DFT results

2H-YCuO2, -4.5% equibiaxial strain in (0001), other strain components zero
functional: r2SCAN
threshold energy for strong absorption (10 per micrometer): 3.163 eV
R at 589 nm: 16.36 %
n(589 nm): 2.358
extinction coefficient κ (λ = 589 nm): 0.000
n(193 nm): 2.072
extinction coefficient κ (λ = 193 nm): 0.471

tetragonal Mn8Co10NiPd in #139, +1.2% biaxial strain parallel to (001)
functional: PBEsol
a: 4.000 Å
c-axis length: 28.16 Å
density: 8.801 g/cm³
mean NN distance: 2.423 Å
shortest Ni–X distance (X in the first shell): 2.536 Å
longest Ni–X distance (X = first-shell neighbor): 2.850 Å

monoclinic ZrV2Se4 in #8
functional: r2SCAN
cell volume per atom: 21 A^3/atom

Mg2TlSbN4 in Pmn21
functional: evGW@r²SCAN
calculated energy band gap: 1.7 eV